| Crystal | Symmetry | Method | Energy of formation [eV/atom] |
|---|---|---|---|
| Cu2In3Al | R3m | r2SCAN meta-GGA | -0.07 |
| iron metagermanate | P-1 | r2SCAN+U | -1.74 |
| PtIrO2 | R-3m | r2SCAN meta-GGA | -0.44 |
| GaSCl | Pmn21 | HSE06+D3 | -1.06 |
| Ca2Pd2Pt2P3 | I-4m2 | r2SCAN meta-GGA | -1.06 |
| Cd3Zn17O20 | Pmm2 | HSE06 hybrid DFT | -1.44 |
| Ho5Fe18CoAs12 | P-62m | r2SCAN meta-GGA | -0.46 |
| Hf2Nb9Tc | Pmm2 | r2SCAN meta-GGA | -0.07 |
| Rb2Hf3O6(O2) | P-1 | HSE06 hybrid DFT | -2.79 |
| BiCrO3 | C2/c | r2SCAN+U | -1.85 |
| CeCmO4 | P4/nmm | r2SCAN meta-GGA | -3.37 |
| WMoO6 | R3 | r2SCAN meta-GGA | -2.18 |